Calculations on LaTiPt$_2$Zn [I$\bar{4}$m2, #119] with DFT (PBEsol) yield an E$_f$ of -0.82 eV per atom.
With DFT (PBEsol), we obtain for ScPt6In [P4/mmm] an E$_f$ of -0.74 eV per atom.
With DFT (LDA), we obtain for Ca2CdTeO6 [R3] (remark: doubtful: it includes the strain energy of another functional's geometry) an E$_f$ of -2.33 eV per atom.
Calculations on CaCd$_3$Zn [I4mm, #107] with SevenNet-0 (machine-learned potential) yield an E$_f$ of -0.22 eV per atom.
Calculations on VSiGe [P3212] with r2SCAN+rVV10 (remark: doubtful: it includes the strain energy of another functional's geometry) yield an E$_f$ of -0.30 eV per atom.
Calculations on Nb$_2$Ru [I4/mmm, #139] with BLYP yield an E$_f$ of -0.18 eV per atom.
Calculations on Cu$_3$ZnAl$_2$ [P4/mmm, #123] with DFT (r2SCAN) yield an E$_f$ of -0.18 eV per atom.
Calculations on Ga$_2$S$_2$Te [Cc, #9] with vdW-DF-cx yield an E$_f$ of -0.57 eV per atom.
With r2SCAN+SOC, we obtain for W$_2$GeC [P6$_3$/mmc, #194] an E$_f$ of 0.21 eV per atom.
Calculations on TiHfCN [I$\bar{4}$m2, #119] with r2SCAN+SOC yield an E$_f$ of -1.52 eV per atom.
Calculations on Ga$_2$Al$_2$PSb$_3$ [R3m, #160] with DFT (LDA) yield an E$_f$ of -0.19 eV per atom.
Calculations on Co$_3$InAl$_2$ [P4/mmm, #123] with DFT (LDA) yield an E$_f$ of -0.42 eV per atom.